crystal & symmetry & case & method & remark & result \\
\hline
TaFePd4 & Cmmm & - & PBEsol+DMFT & - & max. long-lived d moment (PM state) 1.935 μB; highest instantaneous on-site magnetic moment of the d electrons 2.373 μB \\
ZrMnGaC & P-6m2 & on the lattice of TiMnGaC & PBEsol+DMFT & - & max. long-lived d moment (PM state) 0.667 μB; highest instantaneous on-site magnetic moment of the d electrons 1.988 μB; effective mass enhancement 1.568 \\
Co$_6$Ga$_5$Al & #65 & - & PBEsol+DMFT & - & max. long-lived d moment (PM state) 0.205 μB; highest instantaneous on-site magnetic moment of the d electrons 1.363 μB; effective mass enhancement 1.473 \\
BaVSe2H & P4/mmm & - & PBEsol+DMFT & not the ground state & max. long-lived d moment (PM state) 2.083 μB; highest instantaneous on-site magnetic moment of the d electrons 2.493 μB \\
RuNi2Pt2Pd & P4/mmm & +2% biaxial strain in the (001) plane & PBEsol+DMFT & - & max. long-lived d moment (PM state) 0.392 μB; highest instantaneous on-site magnetic moment of the d electrons 1.621 μB; effective mass enhancement 1.846 \\
Y2Mn3CoSn4 & P-4m2 & - & PBEsol+DMFT & - & max. long-lived d moment (PM state) 3.611 μB; highest instantaneous on-site magnetic moment of the d electrons 3.738 μB \\
MnAl & P4/mmm & - & PBEsol+DMFT & - & max. long-lived d moment (PM state) 2.279 μB; highest instantaneous on-site magnetic moment of the d electrons 2.769 μB \\
corundum-type V$_2$O$_3$ & - & - & PBEsol+DMFT & - & max. long-lived d moment (PM state) 1.637 μB; highest instantaneous on-site magnetic moment of the d electrons 2.063 μB; effective mass enhancement 4.954 \\
Pd$_2$Sn$_3$ & #164 & - & PBEsol+DMFT & - & max. long-lived d moment (PM state) 0.014 μB; highest instantaneous on-site magnetic moment of the d electrons 0.691 μB; effective mass enhancement 1.009 \\
Zr$_2$Ta$_2$NbCo & #12 & -1% [001] uniaxial strain & PBEsol+DMFT & - & max. long-lived d moment (PM state) 0.161 μB; highest instantaneous on-site magnetic moment of the d electrons 1.750 μB; effective mass enhancement 1.110 \\
γ-MoC & - & under biaxial strain of -0.75% in the (0001) plane & PBEsol+DMFT & - & max. long-lived d moment (PM state) 0.020 μB; highest instantaneous on-site magnetic moment of the d electrons 1.702 μB; effective mass enhancement 1.059 \\
Pb4MnSe2Te3 & I4mm & -2.4% biaxial strain in the (001) plane & PBEsol+DMFT & not the ground state & max. long-lived d moment (PM state) 4.837 μB; highest instantaneous on-site magnetic moment of the d electrons 4.855 μB \\
CoInCu$_4$ & #6 & - & PBEsol+DMFT & - & max. long-lived d moment (PM state) 0.853 μB; highest instantaneous on-site magnetic moment of the d electrons 1.576 μB; effective mass enhancement 2.157 \\
TaCo$_5$Zn$_4$ & #123 & - & PBEsol+DMFT & - & max. long-lived d moment (PM state) 0.576 μB; highest instantaneous on-site magnetic moment of the d electrons 1.435 μB; effective mass enhancement 1.855 \\
CrI$_3$ & #221 & - & PBEsol+DMFT & - & max. long-lived d moment (PM state) 4.907 μB; highest instantaneous on-site magnetic moment of the d electrons 4.917 μB \\
Mn$_2$CoGe & #216 & P = 12 GPa & PBEsol+DMFT & - & max. long-lived d moment (PM state) 2.790 μB; highest instantaneous on-site magnetic moment of the d electrons 3.110 μB \\
Sc$_3$ZrPd$_2$ & #123 & - & PBEsol+DMFT & - & max. long-lived d moment (PM state) 0.012 μB; highest instantaneous on-site magnetic moment of the d electrons 0.733 μB; effective mass enhancement 1.003 \\
Zr$_6$RuTeSe & #174 & - & PBEsol+DMFT & - & max. long-lived d moment (PM state) 0.074 μB; highest instantaneous on-site magnetic moment of the d electrons 1.517 μB; effective mass enhancement 1.012 \\
MoP & #194 & - & PBEsol+DMFT & - & max. long-lived d moment (PM state) 0.064 μB; highest instantaneous on-site magnetic moment of the d electrons 1.719 μB; effective mass enhancement 1.114 \\
WMo$_2$O$_8$ & #164 & under biaxial strain of +3% in the (001) plane & PBEsol+DMFT & - & max. long-lived d moment (PM state) 0.127 μB; highest instantaneous on-site magnetic moment of the d electrons 1.594 μB; effective mass enhancement 1.076 \\
ordered Ti$_{0.5}$Hf$_{0.5}$N & #166 & P = 8 GPa & PBEsol+DMFT & - & max. long-lived d moment (PM state) 0.114 μB; highest instantaneous on-site magnetic moment of the d electrons 1.448 μB; effective mass enhancement 1.158 \\
Ti$_4$Mo$_5$Al & #123 & - & PBEsol+DMFT & - & max. long-lived d moment (PM state) 0.172 μB; highest instantaneous on-site magnetic moment of the d electrons 1.789 μB; effective mass enhancement 1.149 \\
Ni$_2$AgCu$_3$ & #123 & - & PBEsol+DMFT & - & max. long-lived d moment (PM state) 0.239 μB; highest instantaneous on-site magnetic moment of the d electrons 0.981 μB; effective mass enhancement 1.790 \\
Ir$_2$Co$_3$ & #139 & - & PBEsol+DMFT & - & max. long-lived d moment (PM state) 1.110 μB; highest instantaneous on-site magnetic moment of the d electrons 1.703 μB; effective mass enhancement 2.381 \\
VMnFeMg & #215 & - & PBEsol+DMFT & - & max. long-lived d moment (PM state) 2.771 μB; highest instantaneous on-site magnetic moment of the d electrons 3.134 μB \\
Ta5W4Ni & P4/mmm & - & PBEsol+DMFT & - & max. long-lived d moment (PM state) 0.165 μB; highest instantaneous on-site magnetic moment of the d electrons 1.077 μB; effective mass enhancement 1.081 \\
Mn$_5$B$_3$ & #140 & - & PBEsol+DMFT & - & max. long-lived d moment (PM state) 1.129 μB; highest instantaneous on-site magnetic moment of the d electrons 2.243 μB; effective mass enhancement 2.503 \\
Y2Co4Si3P & P4mm & +1% uniaxial strain along [110] & PBEsol+DMFT & - & max. long-lived d moment (PM state) 0.307 μB; highest instantaneous on-site magnetic moment of the d electrons 1.388 μB; effective mass enhancement 1.444 \\
Ta$_5$Ti$_3$ & #229 & - & PBEsol+DMFT & - & max. long-lived d moment (PM state) 0.275 μB; highest instantaneous on-site magnetic moment of the d electrons 1.634 μB; effective mass enhancement 1.117 \\
WTiSe$_4$ & #65 & - & PBEsol+DMFT & - & max. long-lived d moment (PM state) 0.148 μB; highest instantaneous on-site magnetic moment of the d electrons 1.548 μB; effective mass enhancement 1.056 \\
LiMgFeO$_3$ & #44 & - & PBEsol+DMFT & - & max. long-lived d moment (PM state) 4.702 μB; highest instantaneous on-site magnetic moment of the d electrons 4.729 μB \\
MnTiF6 & Fm-3m & -0.5% biaxial strain in the (111) plane & PBEsol+DMFT & - & max. long-lived d moment (PM state) 4.892 μB; highest instantaneous on-site magnetic moment of the d electrons 4.903 μB \\